Simulation summary

Hf0.5Zr0.5O2 in the tetragonal P42/nmc structure with Pb replacing 6.25% of the cations, charge-balanced by vacancies on 3.12% of the O sites (σ = 0, single SQS configuration, Hf15Zr15Pb2O62) was studied in PBEsol (remark: not checked against measurements; the tetragonal cell is distorted, and is tetragonal only on average), where its shortest pseudocubic lattice parameter equals 5.111 Å, its second-longest pseudocubic lattice parameter equals 5.119 Å and its max(apc, bpc, cpc) equals 5.168 Å.

Within LDA, antipolar orthorhombic (Pbca) ZrO2 with Ti on 6.25% of the cation sites (clamped to the polar phase's (111) plane at 0% biaxial strain, in its own lowest orientation, one quasi-random Zr30Ti2O64 cell) (remark: not checked against measurements) is found to have a shortest pseudocubic lattice parameter of 4.974 Å, a second-longest pseudocubic lattice parameter of 5.016 Å and a max(apc, bpc, cpc) of 5.198 Å.

Within r2SCAN+rVV10, antipolar orthorhombic (Pbca) ZrO2 with Si on 12.5% of the cation sites, with the dopants filling adjacent cation planes in turn, normal to the polar phase's a axis (Zr28Si4O64 supercell, zero stress) (remark: not checked against measurements) is found to have a shortest pseudocubic lattice parameter of 5.017 Å, a second-longest pseudocubic lattice parameter of 5.087 Å and a max(apc, bpc, cpc) of 5.153 Å.

vacancy-compensated Lu-doped HfO2 (monoclinic, P21/c) with 12.5% Lu on cation sites and 3.12% vacancies on O sites (σ = 0, single SQS configuration, Hf28Lu4O62) was studied in PBEsol (remark: not checked against measurements), where its shortest pseudocubic lattice parameter equals 5.147 Å, its second-longest pseudocubic lattice parameter equals 5.179 Å and its max(apc, bpc, cpc) equals 5.303 Å.

Within PBEsol, ZrO2 in the antipolar Pbca phase with Ca substituting on 3.12% of cation sites and O-site vacancies on 1.56% (compensating) plus 1.56% (uncompensated) of O sites (σ = 0, single SQS configuration, Zr31CaO62) (remark: not checked against measurements) is found to have a shortest pseudocubic lattice parameter of 5.024 Å, a second-longest pseudocubic lattice parameter of 5.085 Å and a max(apc, bpc, cpc) of 5.247 Å.

vacancy-compensated Cr-doped Hf0.5Zr0.5O2 (monoclinic, P21/c) with 12.5% Cr on cation sites and 3.12% vacancies on O sites (σ = 0, single SQS configuration, Hf14Zr14Cr4O62) was studied in HSE06 (remark: not checked against measurements), where its shortest pseudocubic lattice parameter equals 5.096 Å, its second-longest pseudocubic lattice parameter equals 5.168 Å and its max(apc, bpc, cpc) equals 5.258 Å.

Within r²SCAN, antipolar orthorhombic (Pbca) ZrO2 with Bi on 6.25% of the cation sites and compensating vacancies on 1.56% of the O sites (stress-free, one quasi-random Zr30Bi2O63 cell) (remark: not checked against measurements) is found to have a shortest pseudocubic lattice parameter of 5.060 Å, a second-longest pseudocubic lattice parameter of 5.134 Å and a max(apc, bpc, cpc) of 5.297 Å.

tetragonal (P42/nmc) HfO2 with Ti on 6.25% of the cation sites (clamped to the polar phase's (001) plane at 0% biaxial strain, in its own lowest orientation, one quasi-random Hf30Ti2O64 cell) was studied in LDA (remark: not checked against measurements; the tetragonal cell is distorted, and is tetragonal only on average), where its shortest pseudocubic lattice parameter equals 4.958 Å, its second-longest pseudocubic lattice parameter equals 5.026 Å and its max(apc, bpc, cpc) equals 5.170 Å.